DFT results

Task: estimate the PBEsol on HSE06 geometries result for the bismuth–zinc complex (Bi(Si)–Zn(Si)) in elemental silicon (charge 0, spin 1/2, about Cs symmetry, nucleus: Bi with 3 Si at 2.61 to 2.63 Å and 1 Zn at 2.66 Å, part of the defect, 3.82 Å from the atom with the most spin) (remark: probably depends on the cell's size; rough, as it's sensitive to the k-mesh; the isotropic part lacks core polarization).
Answer: isotropic ²⁰⁹Bi hyperfine coupling a -51.9 MHz and anisotropic ²⁰⁹Bi hyperfine constant b (A∥ = a + 2b) 12.3 MHz